At the rev-vdW-DF2 level, the band of the bend of CH bonded to two C and Hf (the 6th highest in wavenumber of 6 such; 3 modes per cell) at the reacting site before the step O-H* + (O)2Hf(C5H5)(NMe2)* → (O)3Hf(C5H5)* + HNMe2 (earlier: HfCp(NMe2)3 binds at O-H and loses NMe2 as HNMe2, then the grafted group loses NMe2 as HNMe2 to another O-H) on amorphous SiO2 with 4.1 OH per nm² (1.5 nm² cell) (remark: such values missed their lab check in r2SCAN+rVV10; one small patch, and a learned potential made the glass) shows a harmonic freq. (intensity-weighted avg.) of 797 1/cm.

According to r²SCAN+rVV10, the band of the rock of SiH3 bonded to N (mixed with the bend of NH bonded to two Si; one mode per cell) at the reacting site after the step N-H* + SiH3(NiPr2) → N-SiH3* + HNiPr2 on β-Si3N4(0001) (NH2: 6.0 nm⁻², NH: 6.0 nm⁻²) (cell area 1.5 nm²) (remark: such values missed their lab check in r2SCAN+rVV10; the product may have lower forms) has a harm. freq. of 727 1/cm and a harmonic wavenumber ν̃ of the deuterated analogue (D instead of H) of 545 1/cm.

According to rev-vdW-DF2, the band of the umbrella of CH3 bonded to Mo and Si (mixed with the antisymmetric deformation of CH3 bonded to Mo and Si; 3 modes per cell) at the reacting site after the step SiHMe3 → SiMe3* + H* on Mo(110) (clean) (cell area 1.1 nm²) (remark: such values missed their lab check in r2SCAN+rVV10; the product may have lower forms) has a harmonic freq. (intensity-weighted avg.) of 1297 1/cm.

According to rev-vdW-DF2, the band of the skeletal bend at C bonded to two C and O (mixed with the skeletal bend at Ir bonded to four O and Si; the 4th highest in wavenumber of 4 such; 2 modes per cell) at the reacting site after the step Si-H* + Ir(acac)3 → Si-Ir(acac)2* + Hacac on Si(100)-(2×1), with one H on each dimer atom (1.2 nm² cell) (remark: the product may have lower forms) has a harmonic freq. (intensity-weighted avg.) of 425 1/cm.

According to rev-vdW-DF2, the band of the antisymmetric Ru-C stretch of CH2 bonded to three Ru (the lower in wavenumber of 2 such; one mode per cell) at the reacting site after the step Me* → CH2* + H* (earlier: Me is adsorbed alone) on Ru(0001) (clean) (cell area 1.0 nm²) (remark: such values missed their lab check in r2SCAN+rVV10; the product may have lower forms) has a harm. freq. of 330 1/cm.

At the r²SCAN+rVV10 level, the band of the O-H stretch of OH bonded to Hf and Zr (one mode per cell) at the reacting site after the step O-HfCl3* + H2O → O-HfCl2(OH)* + HCl (earlier: HfCl4 binds at O-H and loses Cl as HCl) on hydroxylated m-ZrO2(-111) with 4.5 bridging OH/nm² (cell area 1.3 nm²) (remark: such values missed their lab check in r2SCAN+rVV10; the product may have lower forms) shows a harm. freq. of 3738 1/cm, an anharmonic vibrational frequency in the Morse approximation of 3550 1/cm and a harmonic wavenumber ν̃ of the deuterated analogue (D instead of H) of 2719 1/cm.

At the rev-vdW-DF2 level, the band of the Ir-C stretch of CH3 bonded to Ir (one mode per cell) at the reacting site before the step Me* → CH2* + H* (earlier: Me is adsorbed alone) on bare Ir(111) (1.0 nm² cell) (remark: such values missed their lab check in r2SCAN+rVV10) shows a harm. freq. of 492 1/cm.

According to rev-vdW-DF2, the band of the Ga-O stretch of O bonded to Ga and Si (mixed with the Si-O stretch of O bonded to Ga and Si; one mode per cell) at the reacting site before the step O-SiH3* + H2O → O-SiH2(OH)* + H2 (earlier: SiH3(NiPr2) binds at O-H and loses NiPr2 as HNiPr2) on amorphous InGaZnO4 with a surface OH density of 6.9 nm⁻² (cell area 1.2 nm²) (remark: such values missed their lab check in r2SCAN+rVV10; one small patch, and a learned potential made the glass) has a harm. freq. of 503 1/cm.